DFT results

SrLaPt2Sb2 [P-3m1] was studied in SevenNet-l3i5 (machine-learned potential), where its G_H equals 20.33 GPa, its polycrystalline Young's modulus (Hill) equals 55.77 GPa, its elastic stiffness c11 equals 137.3 GPa, its elastic stiffness c12 equals 101.0 GPa, its elastic stiffness c13 equals 47.19 GPa and its elastic stiffness c33 equals 68.63 GPa. La3 Sn2 Zn2 [Immm] was studied in MACE-MPA-0 (machine-learned potential), where its G_H equals 24.14 GPa, its polycrystalline Young's modulus (Hill) equals 62.54 GPa, its Poisson's ratio from the Hill-averaged bulk and shear moduli equals 0.296, its polycrystalline longitudinal elastic wave velocity v_l equals 3.590 km s⁻¹, its transverse sound velocity v_t of the polycrystalline aggregate equals 1.934 km s⁻¹ and its Debye temperature Θ_D from the average sound velocity equals 209.6 K. Ag2 Al3 Ta1 [P4mm] was studied in MACE-MPA-0 (machine-learned potential) (remark: doubtful: the cell is unstable against strain in DFT), where its G_H equals 26.85 GPa, its polycrystalline Young's modulus (Hill) equals 74.52 GPa, its elastic stiffness c11 equals 183.3 GPa, its elastic stiffness c12 equals 73.38 GPa, its elastic stiffness c13 equals 85.05 GPa and its elastic stiffness c33 equals 144.1 GPa. aluminium niobate [F-43m] was studied in PET-OMat-S (machine-learned potential), where its G_H equals 21.00 GPa, its polycrystalline Young's modulus (Hill) equals 58.51 GPa, its elastic stiffness c11 equals 109.1 GPa, its elastic stiffness c12 equals 82.52 GPa, its elastic stiffness c44 equals 28.54 GPa and its Poisson's ratio from the Hill-averaged bulk and shear moduli equals 0.393. Within PET-OMat-S (machine-learned potential), BeOsSn [I4mm] is found to have a G_H of 92.42 GPa, a polycrystalline Young's modulus (Hill) of 228.0 GPa, an elastic stiffness c11 of 303.2 GPa, an elastic stiffness c12 of 99.04 GPa, an elastic stiffness c13 of 61.07 GPa and an elastic stiffness c33 of 247.9 GPa. Within MACE-MPA-0 (machine-learned potential), ZnNi2V2O8 [Cmce] is found to have a G_H of 55.61 GPa, a polycrystalline Young's modulus (Hill) of 143.6 GPa, a max. Γ phonon freq. (computed cell) of 859.6 cm-1, a ΔH_mix relative to Zn3V2O8 (Cmce) and Ni3V2O8 (Cmce) of 2.688 meV atom⁻¹, a Poisson's ratio from the Hill-averaged bulk and shear moduli of 0.291 and a polycrystalline longitudinal elastic wave velocity v_l of 6.392 km s⁻¹. Within SevenNet-0 (machine-learned potential), Mg2 Nb2 Se7 [C2/m] is found to have a G_H of 12.54 GPa, a polycrystalline Young's modulus (Hill) of 33.35 GPa, a Poisson's ratio from the Hill-averaged bulk and shear moduli of 0.330, a polycrystalline longitudinal elastic wave velocity v_l of 3.467 km s⁻¹, a transverse sound velocity v_t of the polycrystalline aggregate of 1.746 km s⁻¹ and a Debye temperature Θ_D from the average sound velocity of 190.0 K. Hf3TiC2Si2 [P3m1] was studied in PET-OMat-S (machine-learned potential), where its G_H equals 96.30 GPa, its polycrystalline Young's modulus (Hill) equals 240.3 GPa, its elastic stiffness c11 equals 256.1 GPa, its elastic stiffness c12 equals 90.91 GPa, its elastic stiffness c13 equals 109.7 GPa and its elastic stiffness c33 equals 302.5 GPa. Within PET-MAD-S 1.6 (machine-learned potential), Ir1 Pt1 Sc1 Sn1 [I-4m2] is found to have a G_H of 64.61 GPa, a polycrystalline Young's modulus (Hill) of 171.5 GPa, an elastic stiffness c11 of 231.0 GPa, an elastic stiffness c12 of 124.9 GPa, an elastic stiffness c13 of 135.0 GPa and an elastic stiffness c33 of 235.0 GPa. pyrite-type MgSe2 [Pa-3] was studied in PET-OMAD-S (machine-learned potential), where its G_H equals 27.39 GPa, its polycrystalline Young's modulus (Hill) equals 69.68 GPa, its elastic stiffness c11 equals 91.13 GPa, its elastic stiffness c12 equals 30.78 GPa, its elastic stiffness c44 equals 25.68 GPa and its Poisson's ratio from the Hill-averaged bulk and shear moduli equals 0.272. Within PET-OMAD-S+D3(BJ) (machine-learned potential), Al2 Ga1 N5 Tl2 [I-4m2] is found to have a G_H of 65.56 GPa, a polycrystalline Young's modulus (Hill) of 173.1 GPa, an elastic stiffness c11 of 273.1 GPa, an elastic stiffness c12 of 73.51 GPa, an elastic stiffness c13 of 134.5 GPa and an elastic stiffness c33 of 211.7 GPa. Within PBEsol, Lu3 O8 Y1 [Cm] is found to have a G_H of 71.91 GPa, a polycrystalline Young's modulus (Hill) of 188.7 GPa, a max. Γ phonon freq. (computed cell) of 897.9 cm-1, a ΔH_mix relative to YO2 (C2/m) and LuO2 (C2/m) of 2.212 meV atom⁻¹, a Poisson's ratio from the Hill-averaged bulk and shear moduli of 0.312 and a polycrystalline longitudinal elastic wave velocity v_l of 5.577 km s⁻¹. Fe1 Ga5 La1 [P4/mmm] was studied in MACE-MPA-0 (machine-learned potential) (remark: not the ground state), where its G_H equals 51.25 GPa, its polycrystalline Young's modulus (Hill) equals 124.2 GPa, its elastic stiffness c11 equals 145.4 GPa, its elastic stiffness c12 equals 25.88 GPa, its elastic stiffness c13 equals 41.08 GPa and its elastic stiffness c33 equals 138.7 GPa. KCsLi2S2 [P4mm] was studied in PET-MAD-S 1.6 (machine-learned potential), where its G_H equals 14.59 GPa, its polycrystalline Young's modulus (Hill) equals 36.05 GPa, its elastic stiffness c11 equals 50.75 GPa, its elastic stiffness c12 equals 8.50 GPa, its elastic stiffness c13 equals 13.38 GPa and its elastic stiffness c33 equals 34.23 GPa. Within PBEsol, Cd1 Cu2 Ge1 Te4 [I-42m] is found to have a G_H of 21.27 GPa, a polycrystalline Young's modulus (Hill) of 56.30 GPa, an elastic stiffness c11 of 71.84 GPa, an elastic stiffness c12 of 45.15 GPa, an elastic stiffness c13 of 44.10 GPa and an elastic stiffness c33 of 68.81 GPa. Zr3C2N [I4/mmm] was studied in PET-OMAD-S (machine-learned potential), where its G_H equals 152.3 GPa, its polycrystalline Young's modulus (Hill) equals 372.9 GPa, its elastic stiffness c11 equals 421.5 GPa, its elastic stiffness c12 equals 165.0 GPa, its elastic stiffness c13 equals 88.49 GPa and its elastic stiffness c33 equals 498.1 GPa. Cd3 Hg2 Se1 Te4 [I-4m2] was studied in SG4, where its G_H equals 13.07 GPa, its polycrystalline Young's modulus (Hill) equals 35.56 GPa, its elastic stiffness c11 equals 65.41 GPa, its elastic stiffness c12 equals 26.32 GPa, its elastic stiffness c13 equals 37.14 GPa and its elastic stiffness c33 equals 51.42 GPa. Within PET-MAD-S 1.6 (machine-learned potential), ordered Sn0.375Si0.375Ge0.25 [Cm] is found to have a G_H of 33.10 GPa, a polycrystalline Young's modulus (Hill) of 83.93 GPa, a max. Γ phonon freq. (computed cell) of 358.3 cm-1, a ΔH_mix relative to Si3Ge (C2/m) and Sn3Ge (C2/m) of 97.83 meV atom⁻¹, a Poisson's ratio from the Hill-averaged bulk and shear moduli of 0.268 and a Vickers hardness (empirical model) of 4.998 GPa. Ga2 In2 Se5 Te1 [Cm] was studied in PET-OMat-S+D3(BJ) (machine-learned potential), where its G_H equals 12.40 GPa, its polycrystalline Young's modulus (Hill) equals 32.77 GPa, its max. Γ phonon freq. (computed cell) equals 265.1 cm-1, its ΔH_mix relative to InGaSe3 (Cmc21) and InGaTe3 (Cmc21) equals 1.482 meV atom⁻¹ and its Poisson's ratio from the Hill-averaged bulk and shear moduli equals 0.321. Within PET-MAD-S 1.6 (machine-learned potential), Au1 Ga1 Se3 Zn1 [Cm] is found to have a G_H of 19.99 GPa, a polycrystalline Young's modulus (Hill) of 53.27 GPa, a Poisson's ratio from the Hill-averaged bulk and shear moduli of 0.332, a polycrystalline longitudinal elastic wave velocity v_l of 3.484 km s⁻¹, a transverse sound velocity v_t of the polycrystalline aggregate of 1.747 km s⁻¹ and a Debye temperature Θ_D from the average sound velocity of 202.1 K. Within PET-OMAD-S (machine-learned potential), K2 Nb1 O6 Sn1 [Fm-3m] is found to have a G_H of 78.02 GPa, a polycrystalline Young's modulus (Hill) of 199.4 GPa, an elastic stiffness c11 of 307.6 GPa, an elastic stiffness c12 of 70.79 GPa, an elastic stiffness c44 of 58.65 GPa and a Poisson's ratio from the Hill-averaged bulk and shear moduli of 0.278. Within PET-OMAD-S (machine-learned potential), Cd3ZnSe2Te2 [Amm2] is found to have a G_H of 15.94 GPa, a polycrystalline Young's modulus (Hill) of 42.93 GPa, a Poisson's ratio from the Hill-averaged bulk and shear moduli of 0.347, a polycrystalline longitudinal elastic wave velocity v_l of 3.445 km s⁻¹, a transverse sound velocity v_t of the polycrystalline aggregate of 1.668 km s⁻¹ and a Debye temperature Θ_D from the average sound velocity of 180.5 K. La2NiGaC [P4/mmm] was studied in PET-OMat-S (machine-learned potential), where its G_H equals 25.43 GPa, its polycrystalline Young's modulus (Hill) equals 68.97 GPa, its elastic stiffness c11 equals 131.8 GPa, its elastic stiffness c12 equals 43.75 GPa, its elastic stiffness c13 equals 40.50 GPa and its elastic stiffness c33 equals 221.3 GPa. C2 V1 W2 [Immm] was studied in SevenNet-l3i5 (machine-learned potential), where its G_H equals 73.98 GPa, its polycrystalline Young's modulus (Hill) equals 203.2 GPa, its Poisson's ratio from the Hill-averaged bulk and shear moduli equals 0.373, its polycrystalline longitudinal elastic wave velocity v_l equals 5.294 km s⁻¹, its transverse sound velocity v_t of the polycrystalline aggregate equals 2.382 km s⁻¹ and its Debye temperature Θ_D from the average sound velocity equals 356.7 K. Within r2SCAN, Al1 B1 Ga2 Sb4 [P-42m] is found to have a G_H of 40.57 GPa, a polycrystalline Young's modulus (Hill) of 100.1 GPa, an elastic stiffness c11 of 104.8 GPa, an elastic stiffness c12 of 43.08 GPa and an elastic stiffness c13 of 42.37 GPa. Within PET-OMAD-S (machine-learned potential), C3 Hf1 Si2 [Pmm2] is found to have a G_H of 70.18 GPa, a polycrystalline Young's modulus (Hill) of 186.6 GPa, a Poisson's ratio from the Hill-averaged bulk and shear moduli of 0.329, a polycrystalline longitudinal elastic wave velocity v_l of 6.661 km s⁻¹, a transverse sound velocity v_t of the polycrystalline aggregate of 3.359 km s⁻¹ and a Debye temperature Θ_D from the average sound velocity of 489.2 K. Hg3 S7 Se1 Zn5 [P3m1] was studied in PET-MAD-S 1.6 (machine-learned potential), where its G_H equals 22.78 GPa, its polycrystalline Young's modulus (Hill) equals 61.12 GPa, its elastic stiffness c11 equals 92.24 GPa, its elastic stiffness c12 equals 48.96 GPa, its elastic stiffness c13 equals 43.49 GPa and its elastic stiffness c33 equals 125.7 GPa. Within PET-OMAD-S (machine-learned potential), AuSnAs [P3m1] is found to have a G_H of 21.72 GPa, a polycrystalline Young's modulus (Hill) of 59.60 GPa, an elastic stiffness c11 of 99.72 GPa, an elastic stiffness c12 of 57.00 GPa, an elastic stiffness c13 of 71.73 GPa and an elastic stiffness c33 of 104.8 GPa. Cu1 Ni1 Sc1 Y1 [F-43m] was studied in SevenNet-l3i5 (machine-learned potential), where its G_H equals 21.94 GPa, its polycrystalline Young's modulus (Hill) equals 61.09 GPa, its elastic stiffness c11 equals 143.0 GPa, its elastic stiffness c12 equals 70.46 GPa, its elastic stiffness c44 equals 15.47 GPa and its Poisson's ratio from the Hill-averaged bulk and shear moduli equals 0.392. Cl2 Mg2 S1 [P-3m1] was studied in PET-OMAD-S+D3(BJ) (machine-learned potential), where its G_H equals 22.06 GPa, its polycrystalline Young's modulus (Hill) equals 55.43 GPa, its elastic stiffness c11 equals 103.8 GPa, its elastic stiffness c12 equals 26.65 GPa, its elastic stiffness c13 equals 15.88 GPa and its elastic stiffness c33 equals 46.31 GPa. N2 Si1 Sr1 [Cmce] was studied in MACE-MPA-0 (machine-learned potential) (remark: doubtful: the cell is unstable against strain in DFT), where its G_H equals 27.75 GPa, its polycrystalline Young's modulus (Hill) equals 76.79 GPa, its Poisson's ratio from the Hill-averaged bulk and shear moduli equals 0.383, its polycrystalline longitudinal elastic wave velocity v_l equals 5.892 km s⁻¹, its transverse sound velocity v_t of the polycrystalline aggregate equals 2.562 km s⁻¹ and its Debye temperature Θ_D from the average sound velocity equals 356.5 K. Within PET-OMAD-S (machine-learned potential), Ge1 Mo1 Nb1 Si1 [Pmm2] is found to have a G_H of 49.12 GPa, a polycrystalline Young's modulus (Hill) of 134.5 GPa, a Poisson's ratio from the Hill-averaged bulk and shear moduli of 0.369, a polycrystalline longitudinal elastic wave velocity v_l of 5.570 km s⁻¹, a transverse sound velocity v_t of the polycrystalline aggregate of 2.537 km s⁻¹ and a Debye temperature Θ_D from the average sound velocity of 339.6 K.